Computed values

- anyuiite (AuPb2): GGA-PBE density ρ 12.55 g/cm³, energy relative to competing phases -16 meV/atom, cohesive energy per atom 3.07 eV/atom, DOS at the Fermi level 0.36 per eV per atom
- O4TeTh (P21/c, no. 14): r2SCAN+D4 density ρ 7.66 g/cm³, energy relative to competing phases 52 meV/atom
- ReCoP (Pnma): r2SCAN meta-GGA density ρ 13.04 g/cm³, energy relative to competing phases 82 meV/atom, cohesive energy per atom 5.52 eV/atom, DOS at the Fermi level 0.35 per eV per atom
- SrSm2S2F4 (P4/nmm): r2SCAN meta-GGA density ρ 5.50 g/cm³
- trinickel boride (Ni3B) (Pnma, no. 62): r2SCAN meta-GGA density ρ 8.49 g/cm³, energy relative to competing phases -13 meV/atom, cohesive energy per atom 5.25 eV/atom, DOS at the Fermi level 0.65 per eV per atom; vs measured: density 8.17 g/cm³ (298 K)
- barium cyanamide (BaCN2) (I4/mcm, no. 140): r2SCAN meta-GGA density ρ 4.51 g/cm³, energy relative to competing phases -438 meV/atom, cohesive energy per atom 5.75 eV/atom; vs measured: BaCN2 (orthorhombic, Pn21a or Pnma): density 3.11 g/cm³ (single crystal, X-ray density, X-ray diffraction)
- AsLiS4Sr (I-4, no. 82): r2SCAN+rVV10 density ρ 3.04 g/cm³, energy relative to competing phases -9 meV/atom, cohesive energy per atom 3.84 eV/atom
- AsLaPd (P63/mmc, no. 194): r2SCAN+rVV10 density ρ 8.00 g/cm³, energy relative to competing phases -54 meV/atom, cohesive energy per atom 5.31 eV/atom, DOS at the Fermi level 0.12 per eV per atom
- B2C2Ti2V (R3m, no. 160): GGA-PBEsol density ρ 5.12 g/cm³, DOS at the Fermi level 0.43 per eV per atom
- F3ITh (Pnma, no. 62): r2SCAN+rVV10 density ρ 7.44 g/cm³, energy relative to competing phases 20 meV/atom, cohesive energy per atom 5.76 eV/atom
- AsITe (P21/m, no. 11): r2SCAN+D4 density ρ 5.46 g/cm³, energy relative to competing phases -30 meV/atom
- Ru2GeSi (Fm-3m): r2SCAN meta-GGA density ρ 9.67 g/cm³, energy relative to competing phases 60 meV/atom, cohesive energy per atom 5.68 eV/atom, DOS at the Fermi level 0.14 per eV per atom
- B2FeInO6 (R-3, no. 148): r2SCAN+U density ρ 4.91 g/cm³, energy relative to competing phases 3 meV/atom
- antiperovskite Ca3SnO (Pm-3m): r2SCAN meta-GGA density ρ 3.79 g/cm³, energy relative to competing phases -60 meV/atom, cohesive energy per atom 4.28 eV/atom
- CoCu2Ni2 (R-3m, no. 166): r2SCAN meta-GGA density ρ 9.25 g/cm³, cohesive energy per atom 4.34 eV/atom, DOS at the Fermi level 0.762 per eV per atom
- Rh7Si6Te8 (P21/c, no. 14): r2SCAN+rVV10 density ρ 7.74 g/cm³, energy relative to competing phases 23 meV/atom, cohesive energy per atom 4.81 eV/atom, DOS at the Fermi level 0.23 per eV per atom